Mg6ZnGa (space group C2/m), neutral Mg vacancy (next to 1 Ga, 10 Mg and 1 Zn), 32-atom cell, from the pure elements by PET-OMat-S (machine-learned potential) → defect formation enthalpy ΔH<sub>f</sub> 0.60 eV
Sr2IrPt3Ga4 (space group P-4m2), neutral Ga-on-Pt antisite (4-fold site), 30-atom cell, from the pure elements by HSE06 (remark: doubtful: it includes the strain energy of another functional's geometry) → defect formation enthalpy ΔH<sub>f</sub> 1.96 eV
Sn<sub>6</sub>GeSi<sub>5</sub> (space group P3m1), neutral V<sub>Sn</sub> center (site 3 of 6), 36-atom simulation cell, with respect to the elemental phases by PBEsol (remark: doubtful: it includes the strain energy of another functional's geometry) → defect formation enthalpy ΔH<sub>f</sub> -0.20 eV
Pd<sub>2</sub>LaBaAs<sub>2</sub> (space group P-3m1), neutral O<sub>i</sub> center, 24-atom simulation cell, with respect to the elemental phases by HSE06 (remark: doubtful: it includes the strain energy of another functional's geometry) → defect formation enthalpy ΔH<sub>f</sub> -2.19 eV
La<sub>4</sub>CaSe<sub>5</sub> (space group I4/m), neutral Ca<sub>La</sub> center, 30-atom simulation cell, with respect to the elemental phases by HSE06 (remark: doubtful: it includes the strain energy of another functional's geometry) → defect formation enthalpy ΔH<sub>f</sub> 0.15 eV
HfTa4VC4 (space group P2/m), neutral Ta vacancy (site 1 of 2), 30-atom cell, from the pure elements by HSE06 (remark: doubtful: it includes the strain energy of another functional's geometry) → defect formation enthalpy ΔH<sub>f</sub> 6.07 eV
SnGe<sub>7</sub>Se<sub>3</sub>Te<sub>5</sub> (space group Pm), neutral Ge<sub>Se</sub> center (site 1 of 3), 32-atom simulation cell, with respect to the elemental phases by SevenNet-l3i5 (machine-learned potential) → defect formation enthalpy ΔH<sub>f</sub> 1.24 eV
Zn<sub>6</sub>S<sub>5</sub>Se (space group Pm), neutral V<sub>Zn</sub> center (site 2 of 6), 24-atom simulation cell, with respect to the elemental phases by LDA (remark: doubtful: it includes the strain energy of another functional's geometry) → defect formation enthalpy ΔH<sub>f</sub> 3.91 eV
AlMg<sub>4</sub>Ca<sub>5</sub> (space group P4/mmm), neutral V<sub>Al</sub> center, 40-atom simulation cell, with respect to the elemental phases by PBEsol → defect formation enthalpy ΔH<sub>f</sub> 0.79 eV
PtSnTi<sub>2</sub>S<sub>8</sub> (space group P3m1), neutral V<sub>Ti</sub> center (site 2 of 2), 36-atom simulation cell, with respect to the elemental phases by r²SCAN (remark: doubtful: it includes the strain energy of another functional's geometry) → defect formation enthalpy ΔH<sub>f</sub> 5.95 eV
PtAgF6 (space group P-31c), neutral Ag vacancy, 48-atom cell, from the pure elements by PET-MAD-S 1.6 (machine-learned potential) → defect formation enthalpy ΔH<sub>f</sub> 3.24 eV
NiCrMg<sub>6</sub>O<sub>8</sub> (space group P4/mmm), neutral V<sub>Mg</sub> center (site 2 of 3), 32-atom simulation cell, with respect to the elemental phases by PBEsol → defect formation enthalpy ΔH<sub>f</sub> 3.32 eV
V<sub>4</sub>CaO<sub>8</sub> (space group P1), neutral Vac<sub>O</sub> center (site 7 of 8), 26-atom simulation cell, with respect to the elemental phases by HSE06 (remark: doubtful: it includes the strain energy of another functional's geometry) → defect formation enthalpy ΔH<sub>f</sub> 3.73 eV
NbSc<sub>2</sub>Ba<sub>3</sub>O<sub>9</sub> (space group P-3m1), neutral V<sub>Ba</sub> center (site 1 of 2), 30-atom simulation cell, with respect to the elemental phases by SevenNet-l3i5 (machine-learned potential) → defect formation enthalpy ΔH<sub>f</sub> 8.45 eV
InSc<sub>4</sub>GeC<sub>2</sub> (space group P-6m2), neutral Ge<sub>C</sub> center, 32-atom simulation cell, with respect to the elemental phases by PBEsol → defect formation enthalpy ΔH<sub>f</sub> 2.12 eV
Pt<sub>2</sub>YbB (space group P6<sub>2</sub>22), neutral V<sub>B</sub> center, 36-atom simulation cell, with respect to the elemental phases by r2SCAN+SOC (remark: doubtful: it includes the strain energy of another functional's geometry) → defect formation enthalpy ΔH<sub>f</sub> 1.94 eV
Al<sub>3</sub>Ga<sub>5</sub>As<sub>4</sub>Sb<sub>4</sub> (space group Cm), neutral V<sub>Al</sub> center (site 3 of 3), 32-atom simulation cell, with respect to the elemental phases by LDA (remark: doubtful: it includes the strain energy of another functional's geometry) → defect formation enthalpy ΔH<sub>f</sub> 3.09 eV
Mg3YCu8 (space group Cm), neutral Cu vacancy (site 4 of 4), 36-atom cell, from the pure elements by HSE06 (remark: doubtful: it includes the strain energy of another functional's geometry) → defect formation enthalpy ΔH<sub>f</sub> 1.12 eV
Ga<sub>8</sub>TeSe<sub>6</sub>S (space group P3m1), neutral V<sub>Ga</sub> center (site 6 of 8), 48-atom simulation cell, with respect to the elemental phases by r2SCAN+D3(BJ) → defect formation enthalpy ΔH<sub>f</sub> 1.52 eV
AlMg<sub>5</sub>Ca<sub>6</sub> (space group C2/m), neutral V<sub>Mg</sub> center (site 3 of 3), 24-atom simulation cell, with respect to the elemental phases by PET-OMAD-S (machine-learned potential) → defect formation enthalpy ΔH<sub>f</sub> 0.52 eV
WLuSr<sub>2</sub>O<sub>6</sub> (space group C2/m), neutral V<sub>Sr</sub> center, 30-atom simulation cell, with respect to the elemental phases by HSE06 (remark: doubtful: it includes the strain energy of another functional's geometry) → defect formation enthalpy ΔH<sub>f</sub> 1.26 eV
WNb (space group P4/nmm), neutral V<sub>W</sub> center, 32-atom supercell, W-rich conditions by MACE-MPA-0 (machine-learned potential) → defect formation enthalpy ΔH<sub>f</sub> 3.50 eV
Zn<sub>6</sub>Hg<sub>2</sub>S<sub>5</sub>Se<sub>3</sub> (space group R3m), neutral V<sub>S</sub> center (site 2 of 5), 48-atom simulation cell, with respect to the elemental phases by HSE06 → defect formation enthalpy ΔH<sub>f</sub> 2.43 eV
VInMg<sub>2</sub>O<sub>6</sub> (space group R3), neutral antisite vanadium on the In sublattice, 40-atom simulation cell, with respect to the elemental phases by HSE06 (remark: doubtful: it includes the strain energy of another functional's geometry) → defect formation enthalpy ΔH<sub>f</sub> -2.83 eV
GaPt<sub>5</sub>As (space group P4/mmm), neutral Ga<sub>As</sub> center, 28-atom simulation cell, with respect to the elemental phases by PET-OMat-S (machine-learned potential) → defect formation enthalpy ΔH<sub>f</sub> -0.46 eV
ScHCl (space group R-3m), neutral Cl interstitial, 24-atom cell, from the pure elements by r2SCAN+D3(BJ) → defect formation enthalpy ΔH<sub>f</sub> 1.34 eV
TiBaAs<sub>2</sub>O<sub>8</sub> (space group P-3), neutral V<sub>As</sub> center, 36-atom simulation cell, with respect to the elemental phases by HSE06 (remark: doubtful: it includes the strain energy of another functional's geometry) → defect formation enthalpy ΔH<sub>f</sub> 7.71 eV
W<sub>2</sub>Se<sub>3</sub>Te (space group P3m1), neutral V<sub>Se</sub> center (site 3 of 6), 36-atom simulation cell, with respect to the elemental phases by SevenNet-0 (machine-learned potential) (remark: doubtful: it includes the strain energy of another functional's geometry) → defect formation enthalpy ΔH<sub>f</sub> 2.88 eV
Sc3In3Al2N8 (space group P3m1), neutral In-on-Al antisite (site 2 of 2), 32-atom cell, from the pure elements by MACE-MPA-0+D3(BJ) (machine-learned potential) → defect formation enthalpy ΔH<sub>f</sub> 3.12 eV
AlB<sub>2</sub>P<sub>2</sub>As (space group P2<sub>1</sub>), neutral V<sub>B</sub> center (next to 4 P), 48-atom simulation cell, with respect to the elemental phases by MACE-MPA-0 (machine-learned potential) → defect formation enthalpy ΔH<sub>f</sub> 1.74 eV
Rb2PdI6 (space group I4/m), neutral I-on-Pd antisite, 36-atom cell, from the pure elements by HSE06 (remark: doubtful: it includes the strain energy of another functional's geometry) → defect formation enthalpy ΔH<sub>f</sub> 2.41 eV
Zn<sub>4</sub>CdSeTe<sub>4</sub> (space group Cm), neutral V<sub>Te</sub> center (site 4 of 4), 30-atom simulation cell, with respect to the elemental phases by r²SCAN → defect formation enthalpy ΔH<sub>f</sub> 3.34 eV